Calculated properties

Formula, Symmetry, System, Functional, Remark, Result, measured
Bi4 Ca2 Mg1 Zn1, C2, "Ga incorporated on the Zn sublattice, 1 in 4", HSE06, -, density of electronic states g(E) within roughly 0.4 eV on either side of the Fermi level 0.185 states/eV per atom, -
Mg2AgInSe4, I-42m, -, PET-OMat-S+D3(BJ) (machine-learned potential), -, bulk elastic modulus 50 GPa, -
Al3 Fe1 Ti2, P6_3/mmc, -, rMS-RPBEl, -, density of electronic states g(E) within roughly 0.4 eV on either side of the Fermi level 0.827 states/eV per atom; spin polarization P close to the Fermi level 6.93 %; maximum atom-resolved spin moment 1.192 μ_B, -
Se5 Tl2 (010), C2/m, 12.3 Å film, BEEF-vdW, -, electron affinity (EA) 4.31 eV, -
Cl6 In1 Mg1 V1, P312, -, r2SCAN+rVV10, -, net magnetization 0.22 μB/atom, -
Mn1 Ni9 Pt2, -, "(0001) slab, about 12 Å thick ({111} on the underlying cubic axes), with Fe for the outermost Ni", HISS, -, net magnetization 1.70 μB/atom, -
Sb2Te3, P-3m1, "sheet, 3 layers", r2SCAN+D4, -, theoretical bandgap energy 0.55 eV, "bulk Sb2Te3 (tetradymite, R-3m): band gap = 0.3 eV (298 K)"
Al6 C3 N2, R-3m, "Bi incorporated on the Al sublattice (next to 3 C), 1 in 18", r2SCAN, -, substitution energy E_sub 7.14 eV, -
Sc3HfCu2, P4mm, "(110) surface, 9.0 Å film", r2SCAN, -, density of electronic states g(E) within roughly 0.2 eV on either side of the Fermi level 0.917 states/eV per atom; spin polarization P close to the Fermi level 14.13 %; maximum atom-resolved spin moment 0.278 μ_B, -
CoNiCuSi, F-43m, "neutral Si-on-Ni antisite, 32-atom cell", HSE06, -, density of electronic states g(E) within roughly 0.4 eV on either side of the Fermi level 0.263 states/eV per atom; spin polarization P close to the Fermi level -8.13 %; total magnetic moment per cell 12.73 μ_B; maximum atom-resolved spin moment 1.690 μ_B, -
Rb5K3Th2Se8, P1, -, LDA, doubtful: it includes the strain energy of another functional's geometry, heat of formation -1.35 eV/atom, -
Po1 Sr1, Fm-3m, -, PBEsol, -, shear modulus (VRH average) 19.01 GPa; polycrystalline Young's modulus (Hill) 47.58 GPa; stiffness matrix element C11 77.29 GPa; stiffness matrix element C12 9.23 GPa; stiffness matrix element C44 12.60 GPa; Poisson's ratio ν_H in the Hill approximation 0.252, -